First-principles data

The tantalum–hydrogen complex (Ta_Hf–H_i) in polar orthorhombic hafnia [Pca21] (charge -1, spin 1/2, about C1 symmetry, nucleus: Hf with 7 O at 2.04 to 2.25 Å, 3.4 Å from the atom with the most spin) was studied in DD-PBE0 on HSE06 geometries (remark: hardly checked against measurements for such a metal; the electron may be partly the host's own; the isotropic part lacks core polarization), where its A_iso(¹⁷⁷Hf) equals 20.7 MHz and its axial part (A∥ − A_iso)/2 of the ¹⁷⁷Hf hyperfine tensor equals -0.58 MHz.